Computed values

Q: What does r2SCAN give for Ir substituting for vanadium (Ir_V) in A15 CoV3 (1/24 substitution)?
A: The substitution energy is -0.68 eV.

Task: estimate the HSE06 result for the (11-20) facet of AuCuPt2 in P63/mmc (4.1-Å-thick slab) (remark: doubtful: it includes the strain energy of another functional's geometry).
Answer: E_surf 1.75 J/m^2

Task: estimate the HSE06 result for As substituting for Ge (As_Ge) in CdGeRb2 in Cmcm (1/8 substitution).
Answer: calculated largest eigenvalue gap in the neighborhood of the Fermi level 0.428 eV and calculated gap between the highest occupied and lowest unoccupied levels 0.000 eV

Q: What does optB86b-vdW give for a neutral Se interstitial in Zn8S3Se4Te in Pm (32-atom cell, from the pure elements) (remark: doubtful: it includes the strain energy of another functional's geometry)?
A: The formation energy E_f is 2.49 eV.